Simulation summary

PBEsol on r²SCAN geometries gives lithium at an interstitial site in TiTaN2 (space group I41/amd, no. 141) (ordered alloy) (remark: not checked against measurements) a dissolution energy of Li, referenced to bulk Li of 4.08 eV.

ωB97M-V//ωB97X-D3(BJ) gives gaseous IrO2I (name: iododioxoiridium) an oxygen 2p content of the orbital containing the added electron in the relaxed negative ion of 50 %, an iridium 5d content of the orbital containing the added electron in the relaxed negative ion of 48 % and an rms radius of the added electron's orbital at the anion equilibrium geometry of 1.4 Å.

r²SCAN ΔSCF on r²SCAN+rVV10 geometries predicts that an N atom (in C6H19N3Sn; bonded to H, 2 C and Sn; donating an H bond to O) of reacted Sn(NMe2)4 (split into C6H19N3Sn (with H from the slab, on Si) and C2H6N (on Si)) on OH/H-terminated Si(100)-(2×1) (one of each per dimer, all OH on the same side of the dimer row) (coverage = 0.85/nm2) (remark: not checked against measurements; other products may be lower) has a N 1s core-level shift (CLS) referenced to N with 2 C and one Sn as bonded neighbors in the isolated Sn(NMe2)4 molecule of 0.94 eV, an initial-state contribution to ΔEB(N 1s), referenced to the N site with one Sn and 2 C neighbors in Sn[N(CH3)2]4(g) of 2.07 eV and a final-state (screening) part of the N 1s shift (relative to N bonded to 2 C and Sn in gaseous Sn(NMe2)4) of -1.13 eV.

optB88-vdW//rev-vdW-DF2 gives the reaction RhCp(CO)2(g) + 5/2 N2H4(g) → Rh(s) + 5 HCN(g) + 2 CO(g) + 5 H2(g) (remark: this method missed its lab check, putting depositions too far uphill) an electronic energy of reaction of 6.07 eV, a reaction free energy at 200 °C with each gas at 1 bar of -1.15 eV, a reaction free energy at 300 °C with each gas at 1 bar of -2.34 eV and a reaction free energy at 400 °C with each gas at 1 bar of -3.55 eV.